{"compound": "CrMn2", "space_group": "Fd-3m", "system": "in the WMn2 lattice", "method": "r2SCAN meta-GGA", "mean distance to the nearest neighbour [Å]": 2.480, "mean distance from the Cr site to its 16 nearest neighbours [Å]": 2.781}
{"compound": "Na2SiMoN4", "space_group": "I-4", "system": "in the Na2GeMoN4 lattice", "method": "HSE06 hybrid DFT", "mean distance to the nearest neighbour [Å]": 1.962, "mean distance from the Si site to its 4 nearest neighbours [Å]": 1.742}
{"compound": "TaRuCo2", "space_group": "P4/mmm", "system": "under uniaxial strain of +2.4% in the [100] direction, other dimensions fixed", "method": "r2SCAN meta-GGA", "mean distance to the nearest neighbour [Å]": 2.619, "shortest distance from Co to its first shell of neighbours [Å]": 2.619, "longest distance from Co to its first shell of neighbours [Å]": 2.653}
{"compound": "LaCoGe", "space_group": "P4/nmm", "system": "in the LaCoSi lattice", "method": "DFT (PBEsol)", "mean distance to the nearest neighbour [Å]": 2.575, "mean distance from the Ge site to its 4 nearest neighbours [Å]": 2.362}
{"compound": "Sn2SeTe", "space_group": "Pmn21", "system": "on the lattice of Ge2SeTe", "method": "r2SCAN+rVV10", "mean distance to the nearest neighbour [Å]": 2.804, "mean distance from the Sn site to its 3 nearest neighbours [Å]": 2.824}
{"compound": "Cu3AgPb2S4Se2", "space_group": "P1", "system": "on the lattice of Cu3AgSn2S4Se2", "method": "r2SCAN meta-GGA", "mean distance to the nearest neighbour [Å]": 2.333, "mean distance from the Pb site to its 4 nearest neighbours [Å]": 2.734}
{"compound": "ordered YTa0.5Nb0.5O4", "space_group": "P2", "system": "in the In2TaNbO8 lattice", "method": "r2SCAN meta-GGA", "mean distance to the nearest neighbour [Å]": 1.942, "mean distance from the Y site to its 6 nearest neighbours [Å]": 2.257}
{"compound": "tetragonal MoO2", "system": "+1.5% equibiaxial strain in (110), other strain components zero", "method": "r2SCAN meta-GGA", "mean distance to the nearest neighbour [Å]": 2.017, "shortest distance from Mo to its first shell of neighbours [Å]": 2.003, "longest distance from Mo to its first shell of neighbours [Å]": 2.072}
{"compound": "SmScSi", "space_group": "I4/mmm", "system": "+2.4% biaxial strain in the (100) plane, other dimensions held", "method": "DFT (PBEsol)", "mean distance to the nearest neighbour [Å]": 2.967, "shortest distance from Sm to its first shell of neighbours [Å]": 3.167, "longest distance from Sm to its first shell of neighbours [Å]": 3.861}
{"compound": "ordered SrAl1.5Ga0.5Se4", "space_group": "Pm", "system": "in the Ba2Al3GaSe8 lattice", "method": "HSE06 hybrid DFT", "mean distance to the nearest neighbour [Å]": 2.544, "mean distance from the Sr site to its 8 nearest neighbours [Å]": 3.397}
{"compound": "Co4CuAl3", "space_group": "R-3m", "system": "in the Rh4CuAl3 lattice", "method": "r2SCAN meta-GGA", "mean distance to the nearest neighbour [Å]": 2.549, "mean distance from the Co site to its first shell of neighbours [Å]": 2.674}
{"compound": "Ag2Te3", "space_group": "Fdd2", "system": "under +5.4% shear between [001] and [100]", "method": "r2SCAN meta-GGA", "mean distance to the nearest neighbour [Å]": 2.756, "shortest distance from Te to its first shell of neighbours [Å]": 2.716, "longest distance from Te to its first shell of neighbours [Å]": 3.295}
{"compound": "Ba2PbAsBi", "space_group": "Cmc21", "system": "in the Ba2HgAsBi lattice", "method": "r2SCAN meta-GGA", "mean distance to the nearest neighbour [Å]": 3.061, "mean distance from the Pb site to its 2 nearest neighbours [Å]": 2.861}
{"compound": "La2Li3AlSn4", "space_group": "P-4m2", "system": "in the La2Ag3AlSn4 lattice", "method": "DFT (PBEsol)", "mean distance to the nearest neighbour [Å]": 2.838, "mean distance from the Li site to its first shell of neighbours [Å]": 2.734}
{"compound": "TaRh5", "space_group": "Cmmm", "system": "+1% biaxial strain in the (010) plane, other dimensions held", "method": "r2SCAN meta-GGA", "mean distance to the nearest neighbour [Å]": 2.702, "shortest distance from Rh to its first shell of neighbours [Å]": 2.695, "longest distance from Rh to its first shell of neighbours [Å]": 2.801}
{"compound": "ordered ZnSi0.25Ge0.75O3", "space_group": "Cm", "system": "+3% equibiaxial strain in (010), other strain components zero", "method": "HSE06 hybrid DFT", "mean distance to the nearest neighbour [Å]": 1.752, "shortest distance from Zn to its first shell of neighbours [Å]": 1.946, "longest distance from Zn to its first shell of neighbours [Å]": 1.983}
{"compound": "Ti3Se4Te2", "space_group": "C2/m", "system": "on the lattice of Hf3Se4Te2", "method": "r2SCAN+D3(BJ)", "mean distance to the nearest neighbour [Å]": 2.622, "mean distance from the Ti site to its 6 nearest neighbours [Å]": 2.672}
{"compound": "MnB", "space_group": "Cmcm", "system": "+1.6% biaxial strain in the (010) plane, other dimensions held", "method": "DFT (PBEsol)", "mean distance to the nearest neighbour [Å]": 1.995, "shortest distance from Mn to its first shell of neighbours [Å]": 2.172, "longest distance from Mn to its first shell of neighbours [Å]": 2.176}
{"compound": "InGa2NAsP", "space_group": "Pm", "system": "in the InAl2NAsP lattice", "method": "r2SCAN meta-GGA", "mean distance to the nearest neighbour [Å]": 2.203}
{"compound": "C2H6IAs", "space_group": "Pbca", "system": "in the C2H6ISb lattice", "method": "HSE06+D3", "mean distance to the nearest neighbour [Å]": 1.327, "mean distance from the As site to its 2 nearest neighbours [Å]": 1.959}
{"compound": "UBC", "space_group": "Cmcm", "system": "+2.4% equibiaxial strain in (001), other strain components zero", "method": "r2SCAN meta-GGA", "mean distance to the nearest neighbour [Å]": 1.857, "shortest distance from B to its first shell of neighbours [Å]": 1.591, "longest distance from B to its first shell of neighbours [Å]": 1.591}
{"compound": "Sc6FeAg2", "space_group": "Amm2", "system": "+1.6% equibiaxial strain in (010), other strain components zero", "method": "DFT (PBEsol)", "mean distance to the nearest neighbour [Å]": 2.737, "shortest distance from Fe to its first shell of neighbours [Å]": 2.540, "longest distance from Fe to its first shell of neighbours [Å]": 2.829}
{"compound": "ordered PbSe0.5S0.5", "space_group": "P4/mmm", "system": "under +1.5% shear between [001] and [110]", "method": "HSE06 hybrid DFT", "mean distance to the nearest neighbour [Å]": 3.036, "shortest distance from Pb to its first shell of neighbours [Å]": 3.036, "longest distance from Pb to its first shell of neighbours [Å]": 3.038}
{"compound": "NbZn4", "space_group": "R-3m", "system": "in the NbAu4 lattice", "method": "r2SCAN meta-GGA", "mean distance to the nearest neighbour [Å]": 2.897, "mean distance from the Zn site to its 12 nearest neighbours [Å]": 2.914}